Simulation summary

Within r2SCAN+U, Ba₂SrCr₂O₈ [P1] is found to have an elastic constant (C11) of 115 GPa, an elastic constant (C12) of 57.9 GPa, an elastic constant (C13) of 54.5 GPa, an elastic constant (C22) of 111 GPa, an elastic constant (C23) of 55.5 GPa and an elastic constant (C33) of 163 GPa. Within r2SCAN, Gd₂TiMoO₈ [I4̄] is found to have an electron mass (in the ab plane) of 2.5 m_e. Within r2SCAN+rVV10, BaIrSi [P4/nmm] is found to have a volume of 27.6 Å³/atom. Within r2SCAN, SrZn₆Si₂ [P4/mmm] is found to have an electrons per atom (filled shells, Zn 3d) of 10, a band centre from the Fermi level (filled shells, Zn 3d) of -8.11 eV, an electrons per atom (filled shells, Si 3p) of 3.8 and a band centre from the Fermi level (filled shells, Si 3p) of -3.54 eV. MgPd₂Zn₂ [C2/m] was studied in r2SCAN, where its elastic constant (C46) equals -22.3 GPa. Within r2SCAN, LaNi₂SnSb [P4/nmm] is found to have an electrons per atom (filled shells, La 5d) of 2.3, a band centre from the Fermi level (filled shells, La 5d) of -2.55 eV, an electrons per atom (filled shells, La 4f) of 0.2, a band centre from the Fermi level (filled shells, La 4f) of -1.70 eV, an electrons per atom (filled shells, Ni 3d) of 9.0 and a band centre from the Fermi level (filled shells, Ni 3d) of -1.80 eV. La₂Pd₄AgSb₃ [P4̄m2] was studied in r2SCAN, where its volume equals 22.3 Å³/atom. WNi₉Ge₂ [P4/mmm] was studied in r2SCAN, where its interband ε2 (3 eV) equals 17 and its interband ε2 (5 eV) equals 8.8. Within HSE06, Sr₂Ni₂Ge [C2/c] is found to have a computed band gap of 0.00 eV. Sr₂Cu₄ZnGa₃ [P4̄m2] was studied in r2SCAN, where its interband ε2 (3 eV) equals 5.8 and its interband ε2 (5 eV) equals 5.1. BaBiO₂F [P2₁/m] was studied in r2SCAN, where its formation energy equals -2.49 eV/atom. K₄Tl₃AuO₈ [C2/m] was studied in r2SCAN, where its nearest neighbours (Au–O) equals 2.03 Å, its nearest neighbours (Tl–O) equals 2.19 Å and its nearest neighbours (K–O) equals 2.52 Å. Within r2SCAN, Li₄Au₂ZnSn [P4̄m2] is found to have a states at Fermi level with spin-orbit coupling of 0.29 per eV per atom. Within r2SCAN, CoRuTe₄ [P2₁/c] is found to have a bulk modulus of 83 GPa. Within r2SCAN, Sc₃Rh₅ [Cmmm] is found to have a shear modulus of 61.4 GPa, a Young's modulus of 164 GPa, a Poisson ratio of 0.34, a density of 8.61 g/cm³, a hydrostatic bulk modulus of 169 GPa and a universal anisotropy index of 0.68. LaPd₃Si [Imma] was studied in r2SCAN, where its mean Bader charge (La) equals 1.70 e, its mean Bader charge (Pd) equals -0.72 e and its mean Bader charge (Si) equals 0.45 e. AuIrSe₄ [P2/m] was studied in r2SCAN, where its volume equals 22.1 Å³/atom. HfZrTiNi₄As₄ [Pm] was studied in r2SCAN, where its formation energy equals -0.79 eV/atom. Within r2SCAN, FeCo₄Pt₅ [Pmmm] is found to have a site moments (Fe) of 3.34 μB. Dy2Mn3Cu9P7 [P-6] was studied in r2SCAN, where its reflectance (450 nm) equals 47 %, its reflectance (550 nm) equals 50 %, its reflectance (633 nm) equals 51 % and its reflectance (650 nm) equals 51 %. Within r2SCAN+rVV10, Cs₂HgNbBr₆ [R3̄m] is found to have an other spins edge below the valence band top of 0.93 eV and an other spins edge above the conduction band bottom of 0.44 eV. CsPbCo₂Br₈ [R3̄] was studied in r2SCAN+U+rVV10, where its states at the Fermi level per eV per atom of its element (Pb 6s) equals 0.77, its states at the Fermi level per eV per atom of its element (Pb 6p) equals 0.006, its states at the Fermi level per eV per atom of its element (Co 3d) equals 0.37 and its states at the Fermi level per eV per atom of its element (Br 4p) equals 0.68. BaPdAuGaSn [P4/nmm] was studied in r2SCAN, where its absorption of a small sphere in water (400 to 700 nm) equals 27 μm²/μm³ and its absorption of a small sphere in water (700 to 1350 nm) equals 4.6 μm²/μm³. Within r2SCAN, Y₄ZrSi₃ [P3̄1m] is found to have a site moments (Zr) of 0.08 μB.